Computed values

Crystal; Symmetry; System; Functional; Result; experiment
AsFe6Ge; R-3m; -; PET-OMat-S (machine-learned potential); ΔH_f -0.07 eV atom⁻¹; -
HfS2; P-3m1; on the lattice of PtS2; LDA; computed E_gap 0.00 eV; unstrained HfS2 (phase not stated): band gap = 2.0 eV (bulk)